Ag_2/CH3–Si(111) (one CH3 on each top-layer Si atom), lowest form found, unreacted with the surface; HSE06+D3(BJ)//r2SCAN+rVV10 (remark: the same calculation in r2SCAN+rVV10 missed its lab check; may include a change of the surface itself); energy released per atom when isolated adatoms aggregate into the cluster (positive if exothermic) 0.76 eV; dissociation energy for loss of one atom as an isolated adatom 1.51 eV; Eb = (E_slab + n E_atom − E_cluster/slab)/n 1.00 eV